Simulation summary

compound  system  theory  remark  result
Mo3Si thermal ALD with alternating MoCl4 and SiH2I2 pulses, MoCl4 first, on Si-terminated Mo3Si(110)  doses: 10 Pa for 2 s then 100 Pa for 10 s, with 5 s purges  a mean-field microkinetic model on RPBE//rev-vdW-DF2 (worse than guessing on published processes)  this model missed its lab check; some by-products' volatility is assumed; self-limited growth, off the film's composition; the amount may depend on the film's assumed reach  net number of Mo atoms deposited per unit area per cycle at 200 °C 6.8 atoms/nm²; net number of Si atoms deposited per unit area per cycle at 200 °C 14 atoms/nm²; net number of Mo atoms deposited per unit area per cycle at 300 °C 7.0 atoms/nm²; net number of Si atoms deposited per unit area per cycle at 300 °C 14 atoms/nm²; net number of Mo atoms deposited per unit area per cycle at 400 °C 6.0 atoms/nm²; net number of Si atoms deposited per unit area per cycle at 400 °C 12 atoms/nm²
thermal atomic layer deposition of Mo on Mo(110) from MoOF4 and Zn(C2H5)2, with MoOF4 dosed first  doses: 10 Pa for 2 s then 100 Pa for 10 s, with 5 s purges  a mean-field microkinetic model on RPBE//rev-vdW-DF2 (worse than guessing on published processes)  this model missed its lab check; no growth of Mo, with solid C favoured; that may be false, as this functional puts deposition too far uphill  net number of Mo atoms deposited per unit area per cycle at 100 °C 0.00 atoms/nm²; net number of Mo atoms deposited per unit area per cycle at 400 °C 0.00 atoms/nm²
thermal ALD of MoSi2 on Si-terminated tetragonal MoSi2(112) using MoBr4 and then Si2H6  doses: 10 Pa for 2 s then 100 Pa for 10 s, with 5 s purges  a mean-field microkinetic model on rev-vdW-DF2 (worse than guessing on published processes)  this model missed its lab check; growth from the precursor alone may be false; some by-products' volatility is assumed; saturation is unsure, as dense layers rebuild the surface; self-limited growth; the amount may depend on the film's assumed reach  net number of Mo atoms deposited per unit area per cycle at 300 °C 9.6 atoms/nm²; net number of Si atoms deposited per unit area per cycle at 300 °C 19 atoms/nm²; net number of Mo atoms deposited per unit area per cycle at 400 °C 14 atoms/nm²; net number of Si atoms deposited per unit area per cycle at 400 °C 27 atoms/nm²